DFT results

rVV10 gives a nanosheet of PbSe₂SiTe a mean distance to the nearest neighbour of 2.720 Å, a height between the outermost atoms of 8.141 Å, a lattice constant a of 3.824 Å and a mean distance from the Si site to its 6 nearest neighbours of 2.682 Å.

PBEsol gives a sheet of NbMoSe2Te2 a mean distance to the nearest neighbour of 2.622 Å, a height between the outermost atoms of 3.976 Å, a lattice constant a of 3.328 Å, a lattice constant b of 6.221 Å and a mean distance from the Nb site to its 8 nearest neighbours of 2.724 Å.

PBE predicts that Ba2TiRuO6 (Fm-3m) (+3% shear strain between [110] and [001]) has a mean distance to the nearest neighbour of 2.166 Å, a shortest distance from Ba to its first shell of neighbours of 2.814 Å and a longest distance from Ba to its first shell of neighbours of 2.876 Å.

PBE predicts that tetragonal ordered Ga₀.₄Al₀.₆As (I4̄m2, tetragonal) (+1.6% biaxial strain in (001), no Poisson relaxation) has a mean distance to the nearest neighbour of 2.509 Å, a shortest distance from Ga to its first shell of neighbours of 2.519 Å and a longest distance from Ga to its first shell of neighbours of 2.519 Å.

PBE predicts that tetragonal GeO₂Zn (P4̄m2, tetragonal) (using the CdZnO₂ cell parameters) has a mean distance to the nearest neighbour of 2.074 Å and a mean distance from the Ge site to its 4 nearest neighbours of 2.208 Å.

PBE predicts that orthorhombic BiMg₁₄Si (Amm2, orthorhombic) (+1.5% biaxial strain in (001), no Poisson relaxation) has a mean distance to the nearest neighbour of 3.125 Å, a shortest distance from Mg to its first shell of neighbours of 3.051 Å and a longest distance from Mg to its first shell of neighbours of 3.407 Å.

PBEsol predicts that hexagonal Br₂N₂NbSc (P6̄m2, hexagonal) (using the ScNbN₂I₂ cell parameters) has a mean distance to the nearest neighbour of 2.201 Å and a mean distance from the Br site to its 3 nearest neighbours of 2.688 Å.

PBE+D3(BJ) gives monoclinic ordered WSe₁.₇₅S₀.₂₅ (Cm, monoclinic) (-3% biaxial strain in (001), no Poisson relaxation) a mean distance to the nearest neighbour of 2.486 Å, a shortest distance from S to its first shell of neighbours of 2.398 Å and a longest distance from S to its first shell of neighbours of 2.407 Å.